HSE03 predicts that Zr2Ag3 (space group I4/mmm, no. 139) has a calculated Eg of 0.0 eV. DFT-LDA gives a neutral N interstitial in MgAg6Al (space group P-6m2) (24-atom cell) a density of electronic states g(E) within roughly 0.4 eV on either side of the Fermi level of 0.278 states/eV per atom. r²SCAN predicts that Si substituting for Sb (site 3 of 4) in InAl5As2Sb4 (space group P3m1) (1 in 12) has a lattice constant a of 4.253 Å, a c of 21.14 Å, a ⟨dNN⟩ (dopant site, 4-fold coordination) of 2.448 Å and a ΔV/V (per-atom volumes) of -1.681 %. HSE predicts that a Ca6ZnAl(100) slab (space group I4/mmm, no. 139) (thickness t = 5.3 Å) (remark: doubtful: it includes the strain energy of another functional's geometry) has a specific surface energy of 0.5 J/m². PET-MAD-S 1.6+D3(BJ) (machine-learned potential) gives a CuZnGaSe3(010) slab (space group Cm, no. 8) (thickness t = 7.9 Å) a specific surface energy of 0.6 J/m². HSE gives a Lu-on-Y substitution in Y2IrPdC (space group P4/mmm, no. 123) (1-in-12 replacement) (remark: doubtful: it includes the strain energy of another functional's geometry) a ΔE_sub of 0.1 eV. GAM predicts that the neutral Ta vacancy in Ta2PtAl3 (space group R-3m, no. 166) (supercell of 24 atoms) has a density of electronic states g(E) within roughly 0.4 eV on either side of the Fermi level of 0.507 states/eV per atom. GGA-PBEsol predicts that a neutral C-on-N antisite (next to 5 Hf and 1 Zr) in Hf5ZrC3N3 (space group Amm2) (24-atom cell, from the pure elements) has a defect formation energy of 1.7 eV. GGA-PBEsol gives a Ru2Ni3Al5(100) slab (space group Cmmm, no. 65) (thickness t = 8.1 Å) a density of electronic states g(E) within roughly 0.2 eV on either side of the Fermi level of 0.679 states/eV per atom. PBEsol+DMFT gives Y2Co5Ni5 (space group Pmmm) a largest screened d-shell local moment in the paramagnetic phase of 0.796 Bohr magnetons and a largest instantaneous d-shell magnetic moment of 1.609 Bohr magnetons. HSE predicts that RbGaSbH (space group P3m1, no. 156) has an atomic volume of 27 Å^3/atom. r²SCAN gives a Hg-on-Zn substitution in BaZnIn3 (space group I4mm, no. 107) (1-in-5 replacement) a lattice constant a of 4.818 Å, a c of 12.00 Å, a ⟨dNN⟩ (dopant site, 5-fold coordination) of 2.915 Å and a ΔV/V (per-atom volumes) of 1.435 %. DFT-LDA predicts that a ZrIrCu(100) slab (space group Cmcm, no. 63) (thickness t = 8.4 Å) has a work function of 4.3 eV. PBEsol+DMFT predicts that a SrCo2Sb2(101) slab (space group I4/mmm, no. 139) (thickness t = 12.0 Å) has a largest screened d-shell local moment in the paramagnetic phase of 1.170 Bohr magnetons, a largest instantaneous d-shell magnetic moment of 1.628 Bohr magnetons and a m*/m_band of 2.829. rVV10 predicts that a sheet of VOBr2 (space group Immm) (2 layers) has a density of electronic states g(E) within roughly 0.2 eV on either side of the Fermi level of 0.387 states/eV per atom, a degree of spin polarisation around EF of 99.99 % and a largest local magnetic moment (spin contribution) of 0.853 Bohr magnetons. DFT-LDA predicts that an O-on-S substitution in TiS (titanium monosulphide) (space group P-6m2, no. 187) (1-in-18 replacement) has a density of electronic states g(E) within roughly 0.4 eV on either side of the Fermi level of 0.365 states/eV per atom.